DFT results

compound	symmetry	method	result
Sr2Hf3O8	C2/m, #12	DFT (r2SCAN)	electron density of states mass 1.7 m_e; effective density of conduction states at 300 K 5.5e+19 per cm³; distance to the next conduction band 0.15 eV; hole mass 3.1 m_e; hole density of states mass 5.8 m_e; effective density of valence states at 300 K 3.5e+20 per cm³
ScPt5Ge	P4/mmm, #123	DFT (r2SCAN)	reflectance (450 nm) 65 %; reflectance (550 nm) 60 %; reflectance (633 nm) 60 %; reflectance (650 nm) 60 %
ScMgIr	I4mm	DFT (r2SCAN)	interband ε2 (0.5 eV) 47; interband ε2 (0.75 eV) 69; interband ε2 (1 eV) 58; interband ε2 (1.25 eV) 37; interband ε2 (1.5 eV) 24; interband ε2 (2 eV) 13
Cs3RbW2S8	P-3m1	r²SCAN+rVV10	mean Bader charge (Cs) 0.85 e; mean Bader charge (Rb) 0.81 e; mean Bader charge (W) 1.86 e; mean Bader charge (S) -0.89 e
MgZr2Pd2	P4/mbm, #127	DFT (r2SCAN)	bulk modulus 123 GPa
Hf3SiC	Cmcm, #63	DFT (r2SCAN)	bulk modulus 172 GPa
Li7Ge2	Cmmm, #65	DFT (r2SCAN)	volume 15.0 Å³/atom
Tl2SnBr6	I4/m, #87	r²SCAN+rVV10	field gradient Vzz (Tl) -4.04 ×10²¹ V/m²; field gradient's asymmetry (Tl) 0.00; field gradient Vzz (Sn) 1.96 ×10²¹ V/m²; field gradient's asymmetry (Sn) 0.00
Mg30NiTiO32	P4/mmm, #123	r²SCAN+U	field gradient Vzz (Ni) -23.5 ×10²¹ V/m²; field gradient's asymmetry (Ni) 0.00; quadrupole coupling size (Ni) 92.1 MHz; highest NQR line (Ni) 46.0 MHz; field gradient Vzz (Ti) -0.73 ×10²¹ V/m²; field gradient's asymmetry (Ti) 0.00
MgNi4Si2	I4/mcm, #140	DFT (r2SCAN)	resistivity times mean free path along worst axis 15.1 ×10⁻¹⁶ Ω m²
SeS	Fddd	r²SCAN+rVV10	distance to the next valence band 0.43 eV
Y4GeTeS2	P2/m, #10	DFT (r2SCAN)	bulk modulus 78 GPa
YSc3	Cmcm, #63	DFT (r2SCAN)	site moments (Y) 0.24 μB
Sr2CuZn	R3m, #160	r²SCAN+rVV10	mean Bader charge (Sr) 0.93 e; mean Bader charge (Cu) -1.01 e; mean Bader charge (Zn) -0.84 e
WFeRh2	P4/mmm	DFT (r2SCAN)	site moments (W) -0.59 μB; site moments (Fe) 2.76 μB; site moments (Rh) 0.06 μB
LiTlTeSe3	Cmcm, #63	r²SCAN+rVV10	permittivity at 633 nm (ε1) 13; permittivity at 633 nm (ε2) 24